DFT results

Calculations on Pt substituting for Rh in Ru3RhAl4 [Im-3m] (1 in 4) with LDA yield an energy of substitution of -0.35 eV.
With SevenNet-0 (machine-learned potential), we obtain for B incorporated on the C sublattice (next to 6 Ta) in ordered Ta$_{0.5}$Nb$_{0.5}$C [No. 187] (1 in 16) an energy of substitution of -0.09 eV.
With vdW-DF-cx, we obtain for Fe incorporated on the W sublattice in ordered W$_{0.5}$Mo$_{0.5}$Te$_2$ [No. 187] (1 in 4) (remark: doubtful: it includes the strain energy of another functional's geometry) an energy of substitution of 0.94 eV.
Calculations on Cl incorporated on the Se sublattice (site 4 of 6) in TaHfSe$_3$Te [No. 6] (1 in 12) with rev-vdW-DF2 (remark: doubtful: it includes the strain energy of another functional's geometry) yield an energy of substitution of -0.22 eV.